Calculated properties

| compound | space group | system | method | remark | principal ¹¹B hyperfine value (smallest in size) [MHz] | principal ¹¹B hyperfine value (middle in size) [MHz] | principal ¹¹B hyperfine value (largest in size) [MHz] | core-polarization part of the isotropic ¹¹B hyperfine coupling [MHz] |
|---|---|---|---|---|---|---|---|---|
| BN (boron nitride) | F-43m | O_N-Vac_B, charge 0, spin 1, about C3v symmetry, nucleus: B with 4 N at 1.51 to 1.58 Å, 1.51 Å from the atom with the most spin, mean of 3 alike | HSE06 | in a test radical the isotropic part was over 25% off the all-electron value | -6.14 | -9.17 | -9.92 | 0.91 |